Computed values

At the ωB97M-V//ωB97X-D3(BJ) level, the gas-phase abstraction Ru(cod)(CO)3 + OH → Ru(cyclo[CH2CH2CHCHCH2CHCHCH])(CO)3 + H2O (cod: 1,5-cyclooctadiene) (remark: this method missed its lab check on transition metals' reaction enthalpies) shows a ΔrH(298 K) of -136.9 kJ/mol, a ΔG of reaction at 100 °C and 1 bar of -142.1 kJ/mol, a ΔG of reaction at 200 °C and 1 bar of -143.5 kJ/mol, a ΔG of reaction at 300 °C and 1 bar of -144.9 kJ/mol and a ΔG of reaction at 400 °C and 1 bar of -146.3 kJ/mol. At the GGA-PBEsol level, wurtzite AlN co-doped with Sr (4.17% of cation sites) and Ge (4.17% of cation sites) (fully relaxed, one Al₄₄Sr₂Ge₂N₄₈ SQS, lowest unconstrained polarization switching pathway found for 48 f.u.) (remark: not checked against measurements) shows an energy barrier for polarization reversal of 84.8 meV per formula unit. According to HSE06 on r2SCAN geometries, a Zn atom (bonded to 4 O; 3.12 Å from the defect) at interstitial H (charge -1; as a hydroxyl; nearest metals In at 2.3 Å, Ga at 2.5 Å, Ga at 2.6 Å, Ga at 2.7 Å and Zn at 3.0 Å) in amorphous In-Ga-Zn-O (In:Ga:Zn = 2:3:1) (remark: such values missed their lab check; a learned potential made the glass; metals trap two of the electrons, and in HSE06 such forms are almost never as stable as charge +1; includes a lasting rearrangement of the glass) has an electric quadrupole interaction constant C_Q(⁶⁷Zn) of -25.4 MHz. At the r2SCAN+rVV10 level, zinc blende ZnO:S with S on 8.33% of anion sites (variable-cell relaxation to zero stress, Zn₄₈O₄₄S₄ supercell) shows an effective coordination number around Zn of 3.9, a mean bond distance of Zn to its bonded neighbours of 1.983 angstrom, an effective coordination number around O of 4.0, a mean bond distance of O to its bonded neighbours of 1.973 angstrom, an effective coordination number around S of 4.0 and a mean bond distance of S to its bonded neighbours of 2.261 angstrom. According to PBEsol on rescaled RPBE geometries, interstitial S in Ni [Fm-3m] (ferromagnetic, under 1 bar each of H2S and H2, if no compound forms) (remark: not checked against measurements) has a log₁₀ ceq (dissolved S atoms per host atom, T = 100 °C) of -28.9, a log₁₀ ceq (dissolved S atoms per host atom, T = 400 °C) of -17.4 and a log₁₀ ceq (dissolved S atoms per host atom, T = 800 °C) of -11.9. According to DD-r2SCAN, a vacancy of N next to interstitial H in beta-Si3N4 [P63/m] (on the N site with 3 Si neighbours at a mean 1.74 Å, net spin 1 μB at charge -1 and 0 μB at charge -2, in a metastable form at charge -2) (remark: one charge is never the lowest (negative U); such values missed their lab check) has an E(q = -1, Req of q = -2) − E(q = -1, Req of q = -1) of 1.12 eV, a SHR in charge state -1, from the geometry of charge state -2 of 19, an effective vibrational energy ħΩ of the charge -1 state along the -1/-2 configuration coordinate of 52 meV, an E(q = -2, Req of q = -1) − E(q = -2, Req of q = -2) of 1.17 eV, a SHR in charge state -2, from the geometry of charge state -1 of 19 and an effective vibrational energy ħΩ of the charge -2 state along the -1/-2 configuration coordinate of 56 meV. According to HSE06 on r2SCAN geometries, an H on metal at an O vacancy holding one H (charge +1) in amorphous In-Ga-Zn-O (In:Ga:Zn = 2:1:2) (remark: such values missed their lab check, which had only other elements; a learned potential made the glass; some sites include a lasting rearrangement of the glass) has a site-averaged ²H quadrupolar coupling magnitude abs(C_Q) over 3 sites bonded to 2 Zn of 0.055 MHz. At the HSE06-D3(BJ)//r2SCAN+rVV10 level, a neutral Te atom on Si's site in Cl/Si(110) (1.25 nm² surface cell) (remark: r2SCAN+rVV10 missed its lab check; includes the strain of a crowded layer) shows a surface segregation energy referenced to layer 6, negative if favored of -1.18 eV, a segregation energy from the 6th to the 2nd atomic layer, negative if favorable of -0.21 eV, a 6th-to-3rd-layer segregation energy, negative when segregation is favoured of 0.09 eV and a segregation energy to the 4th atomic layer from the 6th (negative = energetically favored) of -0.03 eV. According to r2SCAN+rVV10, a surface Rh atom (bonded to 9 Rh, and to Cl of the adsorbate; level with the adsorbate-free surface's top heavy atom; one of 4 alike) beside intact adsorbed WOCl4 on pristine Rh(111) (adsorbate coverage of 1.01 per nm²) (remark: partly dissociated, with a bond stretched by over 18%; at best metastable, as a reacted form is lower) has a d_min(Rh–Rh) of 2.62 angstrom, a longest Rh–Rh bond of 2.75 angstrom and a d(Rh–Cl_ads) of 2.49 angstrom. At the rev-vdW-DF2//r2SCAN+rVV10 level, the reaction 1/2 H2(g) → H(surface) on initially adsorbate-free p(2×2) buckled-dimer Si₀.₅Ge₀.₅(100), bearing 9.8 adsorbed H atoms per nm² (1.23 nm² surface cell) (remark: r2SCAN+rVV10 missed its lab check on metals; a rebuilt layer, which a real surface needn't reach; one random arrangement of the alloy) shows a mean energy change of the reaction on going from zero to this coverage of -0.46 eV and an average reaction energy from 8.2 per nm² to this coverage of -0.05 eV. At the G0W0@ωB97X-D3(BJ)//ωB97X-D3(BJ) level, gaseous Cu(acac)(PMe3) (name: (acetylacetonato)(trimethylphosphine)copper) (remark: not checked against measurements) shows a BE of occupied level 1 (levels counted from the highest, degeneracies grouped) of 7.3 eV, a BE of occupied level 2 (levels counted from the highest, degeneracies grouped) of 7.7 eV, a BE of occupied level 3 (levels counted from the highest, degeneracies grouped) of 7.9 eV, a BE of occupied level 4 (levels counted from the highest, degeneracies grouped) of 8.5 eV, a BE of occupied level 5 (levels counted from the highest, degeneracies grouped) of 8.7 eV and a BE of occupied level 6 (levels counted from the highest, degeneracies grouped) of 9.6 eV. According to harmonic transition-state theory on rev-vdW-DF2, the reaction Mo(CH2CHCH2)Cp(CO)2* → Mo(CH2CHCH2)(CO)2* + (Cp)* on Mo(321) precovered with 1.8 (Cp) per nm² (surface cell area 1.67 nm²) (remark: this method missed its lab check on clean surfaces' barriers; an adsorbate's ring lies on the surface, and has nearly left its metal; it may split as it lands; the barrier may be far too high, as the path may not begin at the reactant's lowest pose; a lower path, on which other bonds change too, may exist; only an estimate, as no saddle converged; may be too fast, as any rise to the separated fragments isn't counted) has a base-10 logarithm of the forward reaction rate constant in s⁻¹ at 200 °C of -36.5, a base-10 logarithm of the forward reaction rate constant in s⁻¹ at 300 °C of -27.4 and a base-10 logarithm of the forward reaction rate constant in s⁻¹ at 400 °C of -21.0. At the DD-PBE0 on HSE06 geometries level, a rhodium-for-silicon substitution in 3C-SiC [F4̄3m] (3C polytype, charge 0, spin 1/2, about C3v symmetry, nucleus: Rh with 4 C at 1.99 to 2.03 Å, part of the defect and with the most spin) (remark: transition-metal guests' couplings missed their lab check; the orbital term is left out, and may be large) shows an A_iso(¹⁰³Rh) of 13.7 MHz and an anisotropic ¹⁰³Rh hyperfine constant b (A∥ = a + 2b) of -18.9 MHz. According to HSE, an interstitial boron atom in α-quartz SiO₂ (total spin moment of 1 μB in the 0 charge state and 0 μB in the -1 charge state, with a metastable structure in the 0 charge state) (remark: one charge is never the lowest (negative U)) has an offset ΔQ of the potential energy curve minima for charge states 0 and -1 of 7.10 amu^½ Å and a largest atomic displacement between the 0 and -1 charge states of 1.29 angstrom. According to r2SCAN ΔSCF, Li on Zn's site next to a vacancy of Zn in zinc-blende ZnSe [F-43m] (charge -1, atom: Se with 1 Se at 2.43 Å and 2 Zn at 2.49 Å, 1.9 Å from the defect) (remark: such values missed their lab check, which had only other elements) has an initial-state component of the selenium 3d XPS chemical shift, referenced to the defect-free host of 0.42 eV. At the HSE level, an yttrium vacancy paired with a hafnium-for-yttrium substitution in C-type Y₂O₃ (charge -1, spin 1/2, on the Y site with 6 O at a mean 2.28 Å and the Y site with 6 O at a mean 2.28 Å, about C1 symmetry, nucleus: O with 3 Y at 2.14 to 2.21 Å, 3.18 Å from the atom with the most spin) (remark: this charge is never the stable one) shows a Fermi contact hyperfine coupling a_iso of ¹⁷O of -3.35 MHz, a ¹⁷O dipolar hyperfine coupling T (A∥ = a_iso + 2T) of -4.02 MHz, an e²qQ/h for ¹⁷O of -1.44 MHz, an asymmetry parameter of the electric-field-gradient (EFG) tensor of 0.05, an integrated spin magnetization in the atom's Voronoi volume of 0.023 electrons and a s contribution to the site's PAW-sphere spin magnetisation of 0.001 electrons. At the harmonic transition-state theory on rev-vdW-DF2 level, Si₂H₆* → 2 SiH₃* on acac-precovered Ir(111) (3.1 acac/nm²) (1.61 nm² cell, acac: acetylacetonate) (remark: this method missed its lab check on clean surfaces' barriers; the layer has a lower arrangement that the search missed; the layer rearranges into a higher form than its reference, and a lower one may exist; the search may have missed a lower arrangement of the layer; the path may rise further; any barrier to entering the layer is left out; only an estimate, as no saddle converged) shows a log₁₀ of the reaction probability per gas-surface collision at 300 °C, without blocking by the layer of -6.3. According to GGA-PBEsol, the band of the symmetric Si-H stretch of SiH2 bonded to Cl and Si (one mode per cell) at the reacting site after the step SiH2Cl2(g) → SiH2Cl* + Cl* (at two neighbouring top atoms (bare Si and bare Si)) on otherwise hydrogen-covered silicon (111) face (cell area 1.2 nm²) (remark: not checked against measurements; the product may have lower forms; rough, from few k-points) has an IIR per cell (in-plane, x + y) of 75 km/mol. According to G0W0@ωB97X-D3(BJ)//ωB97X-D3(BJ), gaseous MoCl3 (name: molybdenum trichloride) (remark: not checked against measurements) has a BE of occupied level 7 (levels counted from the highest, degeneracies grouped) of 13.7 eV, a BE of occupied level 8 (levels counted from the highest, degeneracies grouped) of 14.0 eV, a BE of occupied level 9 (levels counted from the highest, degeneracies grouped) of 14.1 eV and a BE of occupied level 10 (levels counted from the highest, degeneracies grouped) of 25.1 eV. According to r2SCAN with a full core hole, an O atom (neighbours Ga at 1.89 Å (which has 4 O), Ga at 1.93 Å (4 O), In at 2.17 Å (5 O), In at 2.56 Å (5 O); 1.69 Å from the defect) at an O vacancy (charge +2; the missing O was bonded to 3 In and 1 Ga; nearest metals In at 2.1 Å, Ga at 2.1 Å, In at 2.4 Å, In at 2.7 Å and Ga at 3.1 Å) in amorphous InGaO_x (In/Ga = 2/1) (remark: such values missed their lab check; a learned potential made the glass) has a defect-induced shift of the same atom's O K-edge onset of 0.55 eV and an O K-edge absorption centroid shift relative to the same atom without the defect of -0.14 eV. At the RPBE ΔSCF on r2SCAN+rVV10 geometries level, a Si atom (bonded to 2 Cl, and to 4 W of the surface) of intact adsorbed SiH2Cl2 on pristine W(110) (adsorbate coverage of 0.88 per nm²) (remark: its lab check passed, but had no case like this; at best metastable, as a reacted form is lower) shows a Si 2p3/2 core-level binding energy relative to EF (calibrated against one experimental peak) of 101.05 eV. According to r²SCAN, a bismuth-for-aluminum substitution in zinc-blende AlP [F4̄3m] has a Bader charge on Bi for defect charge state q = +2 of 0.79 e, a Bader charge on Bi for defect charge state q = +1 of 0.80 e and a Bader charge on Bi for defect charge state q = 0 of 0.82 e. At the DD-PBE0 + transition-state theory with r2SCAN prefactors level, one H trapped in an O vacancy in amorphous SnO₂ (averaged across sites) (remark: a learned potential made the glass; not checked against measurements; in r2SCAN it would probably ionise first at some sites) shows a log10(rate/s⁻¹) at T = 100 °C, metal-bound H hopping to another metal by the lowest-barrier path, charge +1 of -7.8, a log10(rate/s⁻¹) at T = 250 °C, metal-bound H hopping to another metal by the lowest-barrier path, charge +1 of -1.8 and a log10(rate/s⁻¹) at T = 400 °C, metal-bound H hopping to another metal by the lowest-barrier path, charge +1 of 1.6. According to RPBE//rev-vdW-DF2, the reaction AlH(CH3)2* → Al(CH3)2* + H* on Al/Sc-terminated Al3Sc(111) precovered with 8.6 CH3 per nm² (1.16 nm² cell) (remark: it binds differently on the clean surface) has a transition-state energy relative to that on the clean surface, both referenced to the gas phase of 2.38 eV. At the r2SCAN on HSE06 geometries level, a fluorine-for-oxygen substitution paired with a calcium-for-hafnium substitution in monoclinic HfO₂ [P2₁/c] (charge 0, spin 1/2, on the O site with 3 Hf at a mean 2.08 Å, about C1 symmetry, nucleus: Hf with 7 O at 1.98 to 2.30 Å, 2.12 Å from the atom with the most spin) (remark: this charge is never the stable one; the isotropic part lacks core polarization) shows a Hf-177 isotropic HFCC of -19.6 MHz and a ¹⁷⁷Hf dipolar HFC A_dip (A∥ = A_iso + 2A_dip) of 1.96 MHz. At the r2SCAN+rVV10 level, the etch step (*C)2(*CF)CF + HF(g) → (*C)2CF2 + *CHF (HF breaking the C-C dimer bond) on diamond(100)(2×1) with a single F on every dimer atom (1.01 nm² surface cell) shows a r(C–F) (newly formed bond, product) of 1.42 angstrom and a r(C–H) (newly formed bond, product) of 1.02 angstrom. At the r²SCAN level, Siᵢ diffusion in TaN [P6̄2m] (remark: not checked against measurements; may not be converged with the cell's size; a lower path may be missing) shows a solution energy at the highest saddle point, relative to bulk Si of 10.07 eV. According to r²SCAN, an O atom (bonded to 3 Zn; to 4 Zn without the defect; 1.65 Å from the defect) at interstitial H (charge +1; as a hydroxyl; nearest metals Zn at 2.4 Å, Zn at 2.5 Å, Zn at 2.5 Å, Zn at 2.6 Å and Zn at 2.6 Å) in amorphous Ga-Zn oxide (Ga:Zn = 1:5) (remark: such values missed their lab check; a learned potential made the glass) has an oxygen-17 quadrupolar coupling C_Q of 3.68 MHz and an EFG tensor asymmetry of 0.82. According to LAK ΔSCF on r2SCAN geometries, a Zn atom (neighbours O at 1.93, 2.01, 2.04, 2.16 and 2.26 Å; nearest metal Zn at 2.84 Å; 2.36 Å from the defect) at interstitial H (charge +1; as a hydroxyl; nearest metals Zn at 2.4 Å, In at 2.6 Å, Zn at 2.7 Å, In at 2.7 Å and In at 2.8 Å) in amorphous InZnO_x (In/Zn = 5/1) (remark: not checked against measurements; a learned potential made the glass; without the cell's charged background, about 0.2 eV higher per unit of positive charge) has a Zn 2p core-level binding energy shift relative to the Zn average in the defect-free film of 0.38 eV. According to r2SCAN+rVV10//rev-vdW-DF2, the elementary step HfBr₄* + H* → HfBr₃* + HBr* on HfSi(210) with Si termination (b < c < a setting) (remark: this method puts whole depositions too far uphill) has a surface reaction energy ΔE, each adsorbate in its own cell of 1.48 eV. At the B2GP-PLYP-D3(BJ)//ωB97X-D3(BJ) level, gaseous Cu(NH3) (name: amminecopper) (remark: not checked against measurements) shows an AEA (anion consists of loosely bound fragments) of 0.77 eV and a vertical detachment energy (VDE) of the anion as a loosely bound fragment complex of 1.29 eV. According to BEEF-vdW on rev-vdW-DF2 geometries, an ordered monolayer of the carboxylic acid C12H22O2 (R-COOH → RCOO* + H*, R = undec-10-enyl, H* on a surface anion) on clean GaN(101̄0) surface (3.04 molecules/nm², 1 per cell) (remark: this kind of calculation missed its lab check; such changes were mostly too negative) has a change in work function after coating, taken as the vacuum-level step with band bending neglected of -1.02 eV.